Calculated properties

Q: What does a collision-limit estimate on PBE0-D3(BJ) give for the gas-phase reaction [Zr(NHMe)4]2 → 2 Zr(NHMe)4 (remark: not checked against measurements)?
A: The log10(k∞,max/s⁻¹) at 200 °C is 6.3, the log10(k∞,max/s⁻¹) at 300 °C is 9.0 and the log10(k∞,max/s⁻¹) at 400 °C is 10.9.

Q: What does a collision-limit estimate on CCSD(T)//PBE0-D3(BJ) give for the gas-phase reaction SnMe3(hmds) → SnMe3 + hmds (hmds: bis(trimethylsilyl)amido) (remark: not checked against measurements)?
A: The log10(k∞,max/s⁻¹) at 200 °C is -18.5, the log10(k∞,max/s⁻¹) at 300 °C is -11.7 and the log10(k∞,max/s⁻¹) at 400 °C is -6.9.